[DFT-HSE06] Be12Nb17V (P4/m): density of states within about 0.4 eV of the Fermi level = 0.768 states/eV per atom
[HISS+SOC] HfV2H4 (I4_1/a), nickel at the vanadium position, 12.5% Ni substitution: density of states within about 0.4 eV of the Fermi level = 0.200 states/eV per atom
[DFT-PBEsol] edgarite (Nb3FeS6), zinc at the iron position, substitution level 1/4: density of states within about 0.4 eV of the Fermi level = 0.323 states/eV per atom, spin polarisation near the Fermi level = 7.20 %, net spin moment of the cell = 2.002 μB, largest spin moment on one atom = 0.580 μB
[DFT-r2SCAN] Hf4NiGe4 (C2/m), zirconium at the hafnium position (14-fold site), substitution level 1/12: density of states within about 0.4 eV of the Fermi level = 0.425 states/eV per atom
[optB88-vdW] Ti3Pd5 (P4/mmm): density of states within about 0.4 eV of the Fermi level = 0.809 states/eV per atom
[DFT-r2SCAN] FeCoAl2 (P4/mmm) (remark: doubtful): density of states within about 0.4 eV of the Fermi level = 0.515 states/eV per atom, spin polarisation near the Fermi level = -54.77 %, largest spin moment on one atom = 1.389 μB
[r2SCAN+SOC] TaW2B4 (Immm): density of states within about 0.4 eV of the Fermi level = 0.306 states/eV per atom
[DFT-PBEsol] Mg2WRh3 (P4/mmm), zinc at the magnesium position, substitution level 1/8: density of states within about 0.4 eV of the Fermi level = 0.613 states/eV per atom
[DFT-PBEsol] MgLaCu2Al (I-4m2), barium at the lanthanum position, substitution level 1/5: density of states within about 0.4 eV of the Fermi level = 0.724 states/eV per atom
[DFT-r2SCAN] Ti2Pt3Cu3 (R32), palladium at the platinum position, substitution level 1/12: density of states within about 0.4 eV of the Fermi level = 0.389 states/eV per atom
[DFT (LDA)] ScPt5As (P4/mmm) (remark: doubtful: the average over energy may be far from the value at the Fermi level itself, and can even change the other way): density of states within about 0.4 eV of the Fermi level = 0.264 states/eV per atom
[r2SCAN+rVV10] TiCrIr6 (P4/mmm): density of states within about 0.4 eV of the Fermi level = 0.741 states/eV per atom, spin polarisation near the Fermi level = 26.89 %, largest spin moment on one atom = 2.179 μB
[DFT (LDA)] Zr2Cu2GeSiSb2 (P-4m2), neutral zirconium-on-germanium antisite, 32-atom supercell: density of states within about 0.4 eV of the Fermi level = 0.390 states/eV per atom
[DFT-r2SCAN] Ag6InSb (P4/mmm), lithium at the silver position (next to 8 Ag, 2 In and 2 Sb), substitution level 1/24: density of states within about 0.4 eV of the Fermi level = 0.259 states/eV per atom
[r2SCAN+SOC] TaTi3V6Cu2 (R3m): density of states within about 0.4 eV of the Fermi level = 1.119 states/eV per atom
[DFT-r2SCAN] Ca2CuO3 (dicalcium cuprate) (Immm), phosphorus at the copper position, substitution level 1/5: density of states within about 0.4 eV of the Fermi level = 0.122 states/eV per atom